adsorbed SiH3 on the mixed Ru/Si-terminated (110) surface of CsCl-type RuSi with a precoverage of 14.4 Si atoms per nm², 0.97 nm² surface supercell by rev-vdW-DF2 (remark: the surface itself rearranges) → shortest bond from adsorbate Si to surface Si 2.35 Å, Si-H bond length within the adsorbate 1.50 Å
SiH2CH3 on TaSi2(10-12) with Si termination and an I precoverage of 6.5 per nm², 1.53 nm² surface supercell by rev-vdW-DF2 (remark: an adsorbed state may be short-lived; the search may have missed a lower arrangement of the layer) → shortest bond from adsorbate Si to surface Si 2.21 Å, shortest bond from adsorbate Si to surface Ta 2.84 Å, shortest bond from adsorbate H to surface Ta 1.92 Å, C-H bond length within the adsorbate 1.10 Å, C-Si bond length within the adsorbate 1.88 Å, longest Si-H bond length within the adsorbate 1.60 Å